First-principles data

rhombohedral Ge₂SiC in R3m, Ga atom occupying a Si lattice site (GaSi) (next to 3 C and 1 Si), dopant: Ga, 12.5% by DFT (r2SCAN) -> DOS within ~0.4 eV of E_F 0.104 states/eV per atom
cubic niobium monoxide in Pm3̄m, S atom occupying an O lattice site (SO), 1 out of 12 by r²SCAN+D3(BJ)-ATM -> energy of substitution 4.13 eV
trigonal Ta₃MoC₂ in P3m1 by PBEsol+DMFT -> largest persistent d-electron local moment in the paramagnet 0.017 μ_B, maximum instantaneous local moment of a d shell 1.745 μ_B
CsRbY2Se4 in P-6m2, neutral Se vacancy (site 2 of 2), 32-atom cell, from the pure elements by hybrid DFT (HSE06) (remark: doubtful: it includes the strain energy of another functional's geometry) -> formation enthalpy 4.91 eV
monoclinic Bi₂In₂STe₅ in P2/m by r²SCAN+rVV10 (remark: doubtful: it includes the strain energy of another functional's geometry) -> ΔE_f -0.32 eV atom⁻¹
rhombohedral In₃Al₂P₃Sb₂ in R3m, (112̄0) surface plane, slab thickness = 4.2 Å by DFT-PBEsol -> E_vac − E_VBM 5.32 eV
monoclinic Mo₁₂PtAg₂Al in P2/m, neutral antisite Mo on the Ag sublattice (MoAg) (site 2 of 2), vs. pure elements, 32 atoms/cell by hybrid DFT (HSE06) (remark: doubtful: it includes the strain energy of another functional's geometry) -> formation enthalpy -1.59 eV
hexagonal MgV₄AlC₂ in P6̄m2, (112̄0) surface plane, slab thickness = 4.4 Å by DFT (r2SCAN) -> E_vac − E_F 3.87 eV